DFT results

AgZr2S3Cl3 (P31m) | the Bethe-Salpeter equation (on r2SCAN's bands) | S1 exciton binding energy (BSE): 0.431 eV | singlet–triplet exchange splitting of the lowest exciton: 108.6 meV